Simulation summary

- HfO2 [Pca21], S on O's site, site 4a at 0.13 0.43 0.36: r2SCAN with HSE06 band edges (remark: further charges may be stable) PL FWHM (300 K, electron capture, initial charge +2) 1.01 eV
- Sr6SeS5 [C2/m, #12], N on the S site, Wyck. 4h, x/a = 0, y/b = 0.17, z/c = 0.5: r2SCAN+rVV10 with HSE06 band edges unpaired-electron count n_unp at a net charge of +2 1, unpaired-electron count n_unp at a net charge of +1 2, unpaired-electron count n_unp at a net charge of 0 1, unpaired-electron count n_unp at a net charge of -1 0.00